Within hybrid DFT (HSE06), intermetallic Sr3MgIn (space group C2/c) is found to have a density of states within about 0.4 eV of the Fermi energy of 0.595 states/eV per atom. titanium diselenide (TiSe2) (space group P63/mmc) was studied in LDA+SOC, where its density of states within about 0.4 eV of the Fermi energy equals 0.515 states/eV per atom. Within hybrid DFT (HSE06), a neutral antimony vacancy defect (site 2 of 2) in La8Sb5Te (space group I-4) (calculated in a cell of 28 atoms) is found to have a density of states within about 0.4 eV of the Fermi energy of 0.854 states/eV per atom. Within hybrid DFT (HSE06), Os substituting for Ru in BaRu4Sb12 (space group Im-3) (1 in 8) is found to have a density of states within about 0.4 eV of the Fermi energy of 0.498 states/eV per atom. Within DFT (PBEsol), Mg6Sc6Zr2Ti (space group Fmmm) is found to have a density of states within about 0.4 eV of the Fermi energy of 0.914 states/eV per atom and an enthalpy of mixing ΔH_mix from the I4/mmm end members Mg2Sc2Zr and Mg2Sc2Ti of 2.769 meV per atom. CdGaBiTe (space group Cm) was studied in r²SCAN+SOC, where its density of states within about 0.4 eV of the Fermi energy equals 0.044 states/eV per atom. intermetallic Ru3Ir2Co (space group P-3m1) was studied in hybrid DFT (HSE06), where its density of states within about 0.4 eV of the Fermi energy equals 0.656 states/eV per atom, its spin polarization near E_F equals 5.07 % and its highest spin magnetic moment among all atomic sites equals 2.204 μ_B. A titanium-for-molybdenum substitution in magnesium molybdenum silicide MgMo2Si2 (space group P4/mbm) (1 of 12 replaced) was studied in DFT (LDA), where its density of states within about 0.4 eV of the Fermi energy equals 0.287 states/eV per atom. A neutral tungsten vacancy defect (site 3 of 3) in W3VS5Se3 (space group Pm) (calculated in a cell of 24 atoms) was studied in optB86b-vdW, where its density of states within about 0.4 eV of the Fermi energy equals 0.420 states/eV per atom. Within r²SCAN+SOC, a lead-for-magnesium substitution in ordered Mg0.25Zn0.75Pd (space group P4/mmm) (dopant: Pb, 25%) is found to have a density of states within about 0.4 eV of the Fermi energy of 0.250 states/eV per atom. V substituting for Ir in IrO2 (space group P42/mnm) (1 in 8) was studied in DFT (r2SCAN), where its density of states within about 0.4 eV of the Fermi energy equals 0.427 states/eV per atom, its spin polarization near E_F equals 6.65 % and its highest spin magnetic moment among all atomic sites equals 1.018 μ_B. 2H-tantalum disulfide was studied in rVV10+SOC, where its density of states within about 0.4 eV of the Fermi energy equals 0.636 states/eV per atom. Within DFT (PBEsol), a neutral O interstitial in La3Au2Ag3 (space group P-62m) (24-atom cell) is found to have a density of states within about 0.4 eV of the Fermi energy of 0.682 states/eV per atom. Within HISS, a copper-for-ruthenium substitution in europium ruthenium phosphide EuRu2P2 (space group I4/mmm) (1 of 10 replaced) is found to have a density of states within about 0.4 eV of the Fermi energy of 0.285 states/eV per atom, a spin polarization near E_F of 7.25 %, a net spin magnetic moment per cell of 36.47 μ_B and a highest spin magnetic moment among all atomic sites of 6.942 μ_B. A silicon-for-germanium substitution (site 3 of 3) in scandium manganese germanide ScMn6Ge6 (space group P6/mmm) (1 of 18 replaced) was studied in hybrid DFT (HSE06) (remark: doubtful: the cells may be in different spin or electronic states, so their differences needn't come from the stated change), where its density of states within about 0.4 eV of the Fermi energy equals 0.378 states/eV per atom, its spin polarization near E_F equals -29.81 %, its net spin magnetic moment per cell equals 54.73 μ_B and its highest spin magnetic moment among all atomic sites equals 3.557 μ_B. Within DFT (LDA), Pb substituting for V in Mg2VO4 (space group Fd-3m) (1 in 4) is found to have a density of states within about 0.4 eV of the Fermi energy of 0.341 states/eV per atom, a spin polarization near E_F of 57.56 %, a net spin magnetic moment per cell of 1.869 μ_B and a highest spin magnetic moment among all atomic sites of 0.799 μ_B.